DFT results

crystal & space group & case & theory & remark & result & experiment \\
\hline
tetragonal As1 Ba1 Cd1 F1 & P4/nmm & - & PBEsol & - & average volume per atom 22.6 A^3/atom & - \\
Sn2Si5Ge7 & Cm & B substituting for Si (site 3 of 3), 1 in 10 & LDA & doubtful: it includes the strain energy of another functional's geometry & energy of substitution 1.07 eV & - \\
CuAu-type InGaAs$_{2}$ & - & selenium incorporated on the arsenic sublattice (Se$_\text{As}$), on 1 of 16 sublattice sites & PBE & - & energy of substitution -0.01 eV & - \\
monoclinic I8 Mg1 Pb3 & P2/m & freestanding sheet, 1L & revPBE+D3(BJ) & - & m$_{e}$* 0.32 m_e & - \\
tetragonal Bi1 Hf1 Pd1 & I4mm & neutral bismuth-on-hafnium antisite (Bi$_\text{Hf}$), 27-atom supercell, elemental reference states & PET-OMat-S (machine-learned potential) & - & defect formation energy 0.70 eV & - \\
cubic As1 P3 Sc4 & Pm$\bar{3}$m & - & HSEsol & - & calculated band gap 0.00 eV & - \\
CsCl-type KCl & - & (110) surface plane, 15.9 Å thin film & LDA & doubtful: it includes the strain energy of another functional's geometry & surface energy σ 0.29 J/m2 & KCl (Fm-3m): mean surface energy = 0.11 J/m² (298 K) \\
W2CuAl5 & Cmmm & Cr substituting for W (next to 12 Al), under +1.6% of biaxial strain in the (110) plane, 25% Cr & PBEsol & - & density of states within about 0.4 eV of the Fermi energy 0.277 states/eV per atom; net spin magnetic moment per cell 0.000 μB; maximum spin magnetic moment on a single atom 0.000 μB & - \\